We ran r2SCAN+rVV10 on a surface Mo atom (bonded to 10 Mo, and to O and C of the adsorbate; level with the adsorbate-free surface's top heavy atom; one of 4 alike) beside the adsorbed product of the step Ru(dmbd)(CO)3 → Ru(dmbd)(CO)2* + CO* (dmbd = 2,3-dimethylbutadiene) on bare Mo(110) slab (surface coverage 0.89 nm⁻²) (remark: the product may have lower forms) and found that its shortest Mo-Mo bond distance is 2.67 angstrom, its maximum bond distance r_max(Mo–Mo) is 3.15 angstrom, its Mo(surface)-O(adsorbate) bond distance is 2.18 angstrom and its Mo(surface)-C(adsorbate) bond distance is 2.20 angstrom.

We ran LDA on polar o-phase HfO2 with Zr replacing 25% of the cations plane by plane, in adjacent cation planes normal to its b axis (unclamped Hf24Zr8O64 supercell, homogeneous polarization inversion that interconverts the polar and nonpolar layers) (remark: the same calculation in r2SCAN+rVV10 missed its lab check; another path to the same state is lower; real films switch at far lower fields) and found that its Ec,int from the path's maximum slope, forward direction is 22.6 MV/cm and its backward intrinsic coercive field (maximum-slope estimate from the switching path) is 22.7 MV/cm.

We ran r²SCAN on an interstitial H2 molecule in amorphous In-Ga-Zn oxide (In:Ga:Zn = 5:1:6) (mean over sites beside voids, Fermi level at the conduction band minimum, against H2 gas) (remark: a learned potential made the glass; not checked against measurements) and found that its E_f(intact H2, q = 0) is 0.16 eV.

When gaseous ZrS2 (name: zirconium disulfide) is calculated with r2SCAN-D4//ωB97X-D3(BJ) (remark: not checked against measurements), the vertical ionization energy is 8.23 eV, the adiabatic ionisation energy is 7.97 eV, the electron affinity at the fixed neutral geometry is 2.01 eV, the EA (adiabatic) is 2.12 eV and the VDE of the anion is 2.18 eV.